First-principles data

Ag3PS4(010) (Pmn21)/RbTbSe2(0001) (R-3m) heterojunction by r²SCAN+rVV10 with HSE06 band edges (remark: 4f levels left out) -> valence band discontinuity ΔEv (positive if higher in Ag3PS4) -2.29 eV, conduction band discontinuity ΔEc (positive if higher in Ag3PS4) -2.54 eV
I222 Ag2BaSnSe4(010) on Fm-3m SrF2(111) by r²SCAN+rVV10 with HSE06 band edges -> valence band discontinuity ΔEv (positive if higher in Ag2BaSnSe4) 5.07 eV, conduction band discontinuity ΔEc (positive if higher in Ag2BaSnSe4) -3.13 eV